Formula; Space group; Functional; Volume [Å³/atom]
ordered WS1.25Te0.75; Pm; PBE+D3(BJ); 20.0